Simulation summary

Compound  Space group  Case  Theory  Remark  Result
AlCl2⁺ + O + 2e⁻ channel in electron ionization of gaseous AlOCl2  -  -  PBE0-D3(BJ)//ωB97X-D3(BJ)  not checked against measurements  thermochemical onset at 0 K 12.35 eV
reaction TiF* → Ti* + F* on Si/Ti-terminated C54-TiSi2(131) (axes a < b < c)  -  -  RPBE//rev-vdW-DF2  -  forward barrier Ea,fwd, referenced to the adsorbed reactant 1.16 eV
gas-phase reaction YCp3(NMe3) → YCp3 + NMe3  -  -  ωB97M(2)//PBE0-D3(BJ)  not checked against measurements  enthalpy of bond dissociation at 298 K 62.6 kJ/mol
wurtzite-type Al0.67Sc0.33N containing Ge at 18.8% of cation sites and charge-balancing cation vacancies at 6.25% of cation sites  -  stress-free, one quasi-random Al20Sc16Ge9N48 cell  DFT-LDA  not checked against measurements  lattice parameter a 3.278 Å; unit-cell dimension along the c axis 4.863 Å
O vacancy near the interface of amorphous HfO2 on monolayer WS2  -  6.1 Å into the amorphous HfO2 from interface 1, at a site bonded to 3 Hf  HISS  one site in one model; one charge is only metastable; the same calculation in HSE06 missed its lab check  (+1/0) charge transition level above the VBM of monolayer WS2 2.96 eV
substitutional Ta at a top-layer Ni site of the Ni-terminated δ-Ni2Si(100) surface  -  axes b < a < c  BEEF-vdW on rescaled rev-vdW-DF2 geometries  the same calculation in rev-vdW-DF2 missed its lab check on pure metals; run without spin, though it may be magnetic; reference state: run without spin, though it may be magnetic  energy of segregation from the corresponding site 4.4 Å deep to this site (negative if favorable) 0.62 eV
monoclinic (P21/c) ZrO2 with Y on 12.5% of the cation sites and F on 6.25% of the anion sites  -  stress-free, one quasi-random Zr28Y4O60F4 cell  r²SCAN+rVV10  -  ECN of Y 6.8; mean Y bond length 2.254 Å; ECN of Zr 6.7; mean Zr bond length 2.143 Å; ECN of O 3.4; mean O bond length 2.151 Å
Er-doped wurtzite GaN with Er on 8.33% of cation sites  -  stress-free, one quasi-random Ga44Er4N48 cell, uniform polarization reversal through the layered hexagonal structure  DFT (PBEsol)  the same calculation in r2SCAN+rVV10 missed its lab check; real films switch at far lower fields  ideal coercive field from the steepest point of the switching energy profile, forward 34.6 MV/cm; intrinsic switching field from the maximum slope of the energy path, backward 34.7 MV/cm
the reaction HCOOH* → COOH* + H* on Ru(0001) precovered with 9.8 CO per nm²  -  1.02 nm² cell  harmonic transition-state theory on optB88-vdW//rev-vdW-DF2  the same calculation in rev-vdW-DF2 missed its lab check on clean surfaces' barriers; any barrier to entering the layer is left out  log10 of the unblocked reaction probability per gas-surface encounter at 300 °C (no blocking by the layer) -3.5
clean α-Al2O3(0001) slab  -  O atom (bonded to C and Ti) of intact adsorbed Ti(OiPr)4, coverage 0.73 per nm²  r²SCAN on r²SCAN+rVV10 geometries  -  ground-state partial charge on O from Bader analysis -1.09 e; Bader atomic charge q(O) in the core-hole final state, hole charge counted -0.69 e; adsorbate's uptake of Bader electrons in response to core ionisation (overstates the charge transfer) 0.28
amorphous In-Ga-Zn-O (In:Ga:Zn = 2:2:1)  -  O atom (bonded to 1 In and 2 Ga; 3.00 Å from the defect) at interstitial H (charge -1; as H on metal; nearest metals Zn at 1.7 Å, Ga at 1.7 Å, Ga at 3.1 Å, Ga at 3.4 Å and Zn at 3.5 Å)  LAK on r²SCAN geometries  such values missed their lab check; a learned potential made the glass; usually not the lowest form at this charge  ¹⁷O quadrupole coupling constant (C_Q) 5.00 MHz
Ca-doped wurtzite ZnO with Ca on 8.33% of cation sites  -  (0001) film at +2% biaxial strain, one quasi-random Zn44Ca4O48 cell  DFT-LDA  not checked against measurements  lattice parameter a 3.295 Å; unit-cell dimension along the c axis 5.035 Å
monoclinic HfO2  P21/c  Ti on Hf's site next to interstitial F, in its lowest form at each charge  HSE06 hybrid DFT  the supercell may bias an open shell's anisotropy; not checked against measurements  dE_f/dε_∥ ((001) biaxial strain, tension positive, charge state -2, EF = E_VBM) -24 meV/%; strain sensitivity of the charged-state formation energy at the VBM, q = -2, uniaxial tensile stress along [100], signed per unit tensile strain -29 meV/%
free pair of neutral iridium atoms  -  lowest electronic state found  scalar-relativistic r²SCAN  -  highest occupied orbital eigenvalue εH at 0.45 Å -4.60 eV; highest occupied orbital eigenvalue εH at 0.5 Å -3.43 eV; highest occupied orbital eigenvalue εH at 0.6 Å -4.04 eV; highest occupied orbital eigenvalue εH at 0.7 Å -4.68 eV; highest occupied orbital eigenvalue εH at 0.8 Å -5.29 eV; highest occupied orbital eigenvalue εH at 0.9 Å -5.30 eV
hydrogen-passivated germanium (001) surface with 2×1 periodicity  -  reaction H* + H* → H2(g) (recombinative desorption) at neighbouring atoms of two dimers in one row (Ge-H and Ge-H), 2.56 nm² cell  transition-state theory on rev-vdW-DF2//r²SCAN+rVV10  r2SCAN+rVV10 missed its lab check on barriers  common logarithm of the reaction rate constant over the barrier (s⁻¹) at T = 300 °C 1.9; common logarithm of the reaction rate constant over the barrier (s⁻¹) at T = 400 °C 3.6; common logarithm of the reaction rate constant over the barrier (s⁻¹) at T = 500 °C 4.9
reaction AlH2(Cp)* → AlH(Cp)* + H* on Al-terminated RuAl(100)  -  -  rev-vdW-DF2  this method missed its lab check; the saddle has no imaginary mode on a rigid slab  forward barrier Ea,fwd, referenced to the adsorbed reactant 0.99 eV; transition-state energy referenced to the vapour-phase reactant -1.49 eV
HfI4 + SiH2Cl2 → HfClI3 + SiH2ClI (gas-phase ligand exchange)  -  -  transition-state theory with Eckart tunneling on ωB97M-V//ωB97X-D3(BJ)  not checked against measurements  log10 of the per-collision reaction probability at 100 °C in the high-pressure limit -16.5; log10 of the per-collision reaction probability at 200 °C in the high-pressure limit -14.1; log10 of the per-collision reaction probability at 300 °C in the high-pressure limit -12.5; log10 of the per-collision reaction probability at 400 °C in the high-pressure limit -11.4
NO adsorbed on amorphous Si3N4 with 4.3 NH2 and 4.3 NH per nm²  -  coverage 0.86 per nm², intact  RPBE-D3//r²SCAN+rVV10  not checked against measurements; one small patch, and a learned potential made the glass; the surface is metastable, as it has a lower form  adsorption energy, defined as E(adsorbate/surface) − E(surface) − E(free adsorbate) -0.33 eV
an antiparallel bilayer of SnS2 in AbC AcB stacking  -  under a vertical pressure of 2 GPa, sites lettered from the bottom, anions in capitals  optB86b-vdW  not checked against measurements; sensitive to the choice of valence shells  van der Waals gap (distance between facing atomic planes) 2.672 Å
TiO2 in its rutile form  -  (110) film strained 50% of the way to the lattice of IrO2, space group Cmm2, the ideal rutile cell's axes a ≤ b, single domain at 0 K and fixed strain  DFT-LDA  the same calculation in r2SCAN+rVV10 missed its lab check; the cell is polar, so this may be a frozen ferroelectric's response; undoped rutile TiO2 comes out much too soft  avg. static dielectric constant κ 176; static dielectric constant perpendicular to the film 173; a-axis static dielectric constant 165; static dielectric constant along b 165; static k value in the c direction 199
amorphous In-Ga-Zn-O (In:Ga:Zn = 5:1:6)  -  In atom (neighbours O at 2.12, 2.18, 2.24, 2.26 and 2.30 Å; H at 1.85 Å; nearest metal In at 3.09 Å; 1.85 Å from the defect) at an O vacancy holding one H (charge +1; as H on metal; the missing O was bonded to 3 In; nearest metals In at 2.1 Å, In at 2.3 Å, In at 2.6 Å, In at 2.9 Å and In at 3.3 Å)  LAK ΔSCF on r²SCAN geometries  not checked against measurements; a learned potential made the glass; without the cell's charged background, about 0.2 eV higher per unit of positive charge  In 3d core-level shift (CLS) from the mean In binding energy in the pristine film 0.15 eV
gaseous RuCl2Br⁺  -  triplet, cation of: bromodichlororuthenium  ωB97M-V//ωB97X-D3(BJ)  the singlet is spin-contaminated, so the true gap is probably about twice this; a ground state's spin is unsure  E(singlet) − E(triplet) 0.34 eV
amorphous InGaZnO4 (cooled at 3 K/ps)  -  In atom (bonded to 6 O at 2.06 to 2.24 Å), defect-free, quenched sample 1  HSE06 on r²SCAN geometries  such values missed their lab check, which had only other elements; a learned potential made the glass  nuclear quadrupole interaction constant C_Q(¹¹⁵In) -203 MHz
surface-bound SiBrCl3 on (210)-oriented TiSi (silicon termination, axial lengths b < c < a)  -  -  optB88-vdW//rev-vdW-DF2  the same calculation in rev-vdW-DF2 missed its lab check on binding energies  adsorption Gibbs free energy ΔG_ads(T, p) at T = 200 °C and p = 10 Pa, harmonic approximation 0.50 eV; adsorption Gibbs free energy ΔG_ads(T, p) at T = 300 °C and p = 10 Pa, harmonic approximation 0.75 eV; adsorption Gibbs free energy ΔG_ads(T, p) at T = 400 °C and p = 10 Pa, harmonic approximation 0.99 eV